First-principles data

compound, case, theory, remark, result
"amorphous mixed oxide of indium, gallium and zinc in the atomic proportions 2:1:3", "O atom (neighbours Ga at 1.82 Å (which has 5 O), In at 2.09 Å (5 O), In at 2.17 Å (5 O)), defect-free, quenched sample 2, 1 eV broadening, energy scale calibrated to ZnO's measured peak", LAK with a full core hole on r2SCAN geometries, such values missed their lab check; a learned potential made the glass, "O K-edge XANES onset energy at σ = 0.25 Mb 531.58 eV; E_centroid (O K-edge XAS, 528–548 eV) 538.85 eV; O K-edge NEXAFS peak position (1st of 5) 533.0 eV; O K-edge absorption peak energy (2nd of 5 peaks) 537.8 eV; position of the 3rd of 5 oxygen K-edge X-ray absorption peaks 539.0 eV; location of the 4th of 5 maxima in the O K-edge absorption cross-section 541.6 eV"
In-Zn-O in the amorphous phase (In:Zn at. ratio 2:1), "O atom (neighbours In at 2.18 Å (which has 6 O), In at 2.18 Å (5 O), In at 2.19 Å (6 O), In at 2.30 Å (6 O)), defect-free, quenched sample 1, 1 eV broadening, energy scale calibrated to ZnO's measured peak", r2SCAN with a full core hole, such values missed their lab check; a learned potential made the glass, "O K-edge XANES onset energy at σ = 0.25 Mb 531.85 eV; E_centroid (O K-edge XAS, 528–548 eV) 537.99 eV; O K-edge NEXAFS peak position (1st of 2) 533.7 eV; O K-edge absorption peak energy (2nd of 2 peaks) 538.1 eV"
a-In2O3, "O atom (neighbours In at 2.12 Å (which has 5 O), In at 2.14 Å (6 O), In at 2.22 Å (5 O), In at 2.28 Å (6 O)), defect-free, quenched sample 7, 1 eV broadening, energy scale calibrated to ZnO's measured peak", LAK with a full core hole on r2SCAN geometries, such values missed their lab check; a learned potential made the glass, "O K-edge XANES onset energy at σ = 0.25 Mb 531.74 eV; E_centroid (O K-edge XAS, 528–548 eV) 538.18 eV; O K-edge NEXAFS peak position (1st of 2) 533.4 eV; O K-edge absorption peak energy (2nd of 2 peaks) 539.6 eV"
amorphous In-Ga-Zn oxide (In:Ga:Zn = 1:4:1), "O atom (neighbours Ga at 1.82 Å (which has 4 O), Ga at 1.87 Å (5 O), Ga at 2.03 Å (5 O); 2.81 Å from the defect) at an O vacancy (charge 0; the missing O was bonded to 1 In and 2 Ga; nearest metals Ga at 1.8 Å, In at 1.8 Å, Ga at 2.6 Å, Ga at 3.3 Å and Ga at 3.3 Å), 1 eV broadening, energy scale calibrated to ZnO's measured peak", r2SCAN with half a core hole, such values missed their lab check; a learned potential made the glass, "O K-edge XANES onset energy at σ = 0.25 Mb 532.68 eV; E_centroid (O K-edge XAS, 528–548 eV) 539.28 eV; O K-edge NEXAFS peak position (1st of 4) 535.4 eV; O K-edge absorption peak energy (2nd of 4 peaks) 538.2 eV; position of the 3rd of 4 oxygen K-edge X-ray absorption peaks 541.1 eV; location of the 4th of 4 maxima in the O K-edge absorption cross-section 545.5 eV"